First-principles data

* Mg14ZnSb (space group P-6m2): r²SCAN closest Mg–Zn contact distance 3.08 Å, closest Mg–Mg contact distance 3.09 Å, closest Mg–Sb contact distance 3.14 Å